Simulation summary

formula & symmetry & system & theory & volume [Å³ per atom] \\
\hline
Sc$_{3}$Sb$_{2}$ & R$\bar{3}$m, no. 166 & - & HISS & 25.7 \\
Cu$_{2}$CdSnSSe$_{3}$ & Cm, no. 8 & +3% uniaxial strain along [010] & HISS & 23.9 \\